DFT results

Calculations on orthorhombic BaPbZr2O6 (Amm2) ((001)-plane biaxial strain: +1.2%) with DFT-PBEsol yield a length of lattice vector a of 4.208 angstrom, a b-axis length of 8.457 angstrom, a lattice parameter c of 8.296 angstrom, a theoretical density of 7.007 g/cm3, an average distance from each atom to its closest neighbor of 2.187 angstrom and a shortest O–neighbor distance in the first coordination shell of 2.018 angstrom. With PBE0, we obtain for trigonal B2AlP2As (P3m1) (+1.2% uniaxial deformation along [0001]) a theoretical direct band gap of 3.092 eV. In experiments on Cu2ZnSnS4 (I-4), a = 5.427, c = 10.848 Å (kesterite, X-ray diffraction) and the density is 4.61 g/cm³ (tetragonal). With DFT-PBEsol, we obtain for kesterite copper zinc tin sulfide a length of lattice vector a of 5.376 angstrom, a lattice parameter c of 10.76 angstrom, a theoretical density of 4.692 g/cm3, an average distance from each atom to its closest neighbor of 2.302 angstrom, a shortest Sn–neighbor distance in the first coordination shell of 2.443 angstrom and a largest Sn–ligand distance in the first coordination shell of 2.443 angstrom. Calculations on YScInN3 (I4mm) with DFT-PBEsol yield an atomic volume of 12.8 A^3/atom. Calculations on orthorhombic SnSi3Ge4 (Amm2) with DFT-PBE yield an atomic volume of 23.8 A^3/atom. Calculations on trigonal Mo3Si5C8 (P3m1) (biaxially strained by +1.5% in the (0001) plane, cell otherwise fixed) with DFT (LDA) yield an electronic density of states near the Fermi level (within about 0.4 eV) of 0.411 states/eV per atom, an energy difference ΔE with respect to the unstrained lattice of 6.870 meV atom⁻¹ and a mean in-plane stress (negative in compression) of 7.692 GPa. Experiment gives GaP (F-43m) a formation enthalpy of -101 kJ/mol. With AM05, we obtain for hexagonal gallium(III) phosphide (P-6m2) (remark: doubtful: it includes the strain energy of another functional's geometry) an E_f of 0.07 eV/atom. Calculations on hexagonal LiPd (P-6m2) with DFT-PBEsol yield an electronic density of states near the Fermi level (within about 0.2 eV) of 0.324 states/eV per atom and an average Fermi velocity of 7.491 10⁵ m/s. In experiments on Sn2Ga2S5 (orthorhombic, Pna21), the density is 4.241 g/cm³ (from X-ray cell). With rev-vdW-DF2, we obtain for trigonal Sn2Ga2S5 (P-3m1) a theoretical density of 4.692 g/cm3, an average distance from each atom to its closest neighbor of 2.617 angstrom, a length of lattice vector a of 3.731 angstrom, a lattice parameter c of 15.77 angstrom and a mean Sn-site bond distance (CN = 6) of 2.823 angstrom. With LAK, we obtain for cubic V3Pt (Pm-3n) an electronic density of states near the Fermi level (within about 0.2 eV) of 1.277 states/eV per atom. With DFT (LDA), we obtain for GeBiSbSe4 (R3m) an atomic volume of 25.0 A^3/atom. With GFN1-xTB (tight binding), we obtain for a 2D slab of WMoS4 (+0.75% in-plane biaxial strain) an energy difference ΔE with respect to the unstrained lattice of 1.305 meV atom⁻¹ and an average in-plane stress (tensile positive) of 0.898 N/m.